silver hafnium bromide (Ag2HfBr6) (R-3, No. 148), (11-23)-oriented surface | r2SCAN+D4 | surface energy per unit area: 0.23 J/m^2
Ge2NaO6Sc pyroxene, (22-1)-oriented surface | DFT-r2SCAN | surface energy per unit area: 1.04 J/m^2
GeOSm (R-3m, No. 166), (10-17)-oriented surface | DFT-r2SCAN (remark: may be polar) | surface energy per unit area: 0.96 J/m^2
Tb-Au-Ga compound Tb3Au3Ga8 (Immm, No. 71), (123)-oriented surface | DFT-r2SCAN | surface energy per unit area: 0.96 J/m^2
La-Ir-Pt compound La6Ir2Pt (P-31m, No. 162), (10-12)-oriented surface | DFT-r2SCAN | surface energy per unit area: 0.80 J/m^2
yttrium silicide (YSi3) (I4/mmm, No. 139), (001)-oriented surface | DFT-r2SCAN | surface energy per unit area: 1.13 J/m^2
marcasite-type ruthenium ditelluride, (110)-oriented surface | DFT-r2SCAN | surface energy per unit area: 1.15 J/m^2
hafnium niobium germanide (HfNbGe) (Pnma, No. 62), (101)-oriented surface | DFT-r2SCAN | surface energy per unit area: 2.18 J/m^2
BeIn8P8S8Zn7 (P1, No. 1), (13-1)-oriented surface | DFT-r2SCAN | surface energy per unit area: 0.54 J/m^2
potassium zinc arsenide (KZnAs) (P6_3/mmc, No. 194), (11-23)-oriented surface | DFT-r2SCAN | surface energy per unit area: 0.50 J/m^2
BiClO2Sn (Cmcm, No. 63), (110)-oriented surface | r2SCAN+rVV10 | surface energy per unit area: 0.50 J/m^2
AsGe3LiTe5 (Cm, No. 8), (010)-oriented surface | r2SCAN+rVV10 | surface energy per unit area: 0.47 J/m^2